compound  case  method  remark  E_tot w.r.t. the polar form [meV per 4-atom cell]
an SnS-type monolayer of SnS  at -2% strain along the zigzag axis with the other axis held, in a form that is relaxed from a start with the two planes slid opposite ways, and the metals close together between the chalcogens, on the polar form's lattice  LDA  not checked against measurements  464.43
SnS-type GeS monolayer  at -2% biaxial strain, in a form that is relaxed from a start with the two planes slid opposite ways, and the metals close together between the chalcogens, on the polar form's lattice  PBEsol  not checked against measurements; the gap closes, so it's sensitive to the k-mesh  85.93